Simulation summary

[PBEsol] NaBaBiWO6 (F-43m): computed band gap = 1.74 eV
[MACE-MPA-0+D3(BJ) (machine-learned potential)] Ga2Al2Te5Se (Cm): bulk modulus = 33 GPa
[SevenNet-l3i5 (machine-learned potential)] tetragonal Au4InSrZn (#119) (remark: without LO-TO splitting): highest zone-center phonon = 186 cm⁻¹
[r²SCAN] trigonal Co3Fe2Si (#164): lowest optical phonon at the zone centre (negative if imaginary) = 207.9 cm⁻¹
[MACE-MPA-0+D3(BJ) (machine-learned potential)] hexagonal cesium orthoborate (#176): formation energy = -2.07 eV per atom
[HSE06] monoclinic Ag2GeHgSe3Te (#8), at 4 GPa: computed band gap = 0.58 eV
[r²SCAN] tetragonal Ag5Hf (#123) (remark: without LO-TO splitting): highest zone-center phonon = 162 cm⁻¹
[MS1] cubic BRu3Ti (#221): formation energy = -0.34 eV per atom